Compound  Space group  Case  Theory  Remark  Nearest-neighbour distance dNN of Br (neighbour: Ti), charge 0 [angstrom]  Distance of the Br atom from the lattice site, charge 0 [angstrom]
Pb2ZrTiO6  R3m  Br on O's site, on the 9b site with 1 Ti + 1 Zr neighbours at a mean 2.05 Å  r2SCAN  this charge state isn't settled  2.41  0.39